## orthorhombic MgHg2S3 (space group Imm2, no. 44)
HSE06 results
E_form: -0.69 eV per atom

## orthorhombic Rb2CuVS4 (0 1 0) (space group Fddd, no. 70), film 9.9 angstroms in thickness
HSE12s results
calculated band gap: 1.57 eV

## tetragonal Rh4Zn3Sb (space group I4/mmm, no. 139)
MS0 results
calculated band gap: 0.00 eV

## In3Ga3S2Te4 (space group Cm), sheet, 1 layer
HSE06+D3 results
CBM depth below vacuum: 3.74 eV